At the harmonic transition-state theory on RPBE//rev-vdW-DF2 level, CH<sub>3</sub>CH<sub>2</sub>OH* → CH<sub>2</sub>CH<sub>2</sub>OH* + H* on Ir(111) precovered with 2.9 PF<sub>3</sub>/nm² (in-plane cell area 1.03 nm²) shows a decadic logarithm of the forward rate coefficient in s⁻¹ at 200 °C of 1.6, a decadic logarithm of the forward rate coefficient in s⁻¹ at 300 °C of 3.4, a decadic logarithm of the forward rate coefficient in s⁻¹ at 400 °C of 4.6 and a 300 °C reverse rate constant per site at unit coverages, log10(k/s⁻¹) of 6.9.
At the harmonic transition-state theory on optB88-vdW//rev-vdW-DF2 level, HCHO* → CH<sub>2</sub>* + O* on Ru(0001) precovered with 1.3 dmpd nm⁻² (1.59 nm² cell, dmpd: 2,4-dimethylpentadienyl) (remark: the same calculation in rev-vdW-DF2 missed its lab check on clean surfaces' barriers) shows a decadic logarithm of the forward rate coefficient in s⁻¹ at 200 °C of 2.3, a decadic logarithm of the forward rate coefficient in s⁻¹ at 300 °C of 4.2, a decadic logarithm of the forward rate coefficient in s⁻¹ at 400 °C of 5.6 and a 300 °C reverse rate constant per site at unit coverages, log10(k/s⁻¹) of -4.5.
According to harmonic transition-state theory on optB88-vdW//rev-vdW-DF2, the reaction Rh(C2H4)2(acac)* → Rh(C2H4)(acac)* + C2H4* on Rh(111) precovered with 6.4 CH3 per nm² (1.57 nm² cell, acac: acetylacetonate) (remark: the same calculation in rev-vdW-DF2 missed its lab check on clean surfaces' barriers; a lower path may have been missed; DFT didn't follow the whole path; may be too fast, as any rise to the separated fragments isn't counted) has a decadic logarithm of the forward rate coefficient in s⁻¹ at 200 °C of -2.6, a decadic logarithm of the forward rate coefficient in s⁻¹ at 300 °C of -0.2, a decadic logarithm of the forward rate coefficient in s⁻¹ at 400 °C of 1.5 and a log10 of the reactive sticking coefficient at 300 °C, neglecting site blocking by the layer of -7.4.
At the harmonic transition-state theory on optB88-vdW//rev-vdW-DF2 level, the reaction Mo(N(CH3)2)4* + O* → Mo(CH3NCH2)(N(CH3)2)3* + OH* on Mo(321) precovered with 10.8 O per nm² (in-plane cell area 1.67 nm²) (remark: the same calculation in rev-vdW-DF2 missed its lab check on clean surfaces' barriers; the layer rearranges into a higher form than its reference, and a lower one may exist; may be too fast, as any rise to the separated fragments isn't counted) shows a log10(k<sub>f</sub>/s⁻¹) at 200 °C, per site at unit coverages of 0.1, a log10(k<sub>f</sub>/s⁻¹) at 300 °C, per site at unit coverages of 2.4 and a log10(k<sub>f</sub>/s⁻¹) at 400 °C, per site at unit coverages of 4.0.